According to transition-state theory on rev-vdW-DF2//r²SCAN+rVV10, the reaction benzaldehyde → C7H6O* (in which the surface's O-Si bond parts) on non-crystalline SiO2 with 4.1 surface OH groups per square nanometer (surface cell area 1.45 nm², p = 10 Pa) (remark: this method missed its lab check on sticking probabilities; one patch of a glass that a learned potential made; the slab has a lower form) has a base-10 logarithm of the per-site net rate in s⁻¹ at 150 °C, assuming no competing reactions of -12.0, a base-10 logarithm of the per-site net rate in s⁻¹ at 250 °C, assuming no competing reactions of -10.0, a base-10 logarithm of the per-site net rate in s⁻¹ at 350 °C, assuming no competing reactions of -8.7 and a base-10 logarithm of the per-site net rate in s⁻¹ at 450 °C, assuming no competing reactions of -8.1.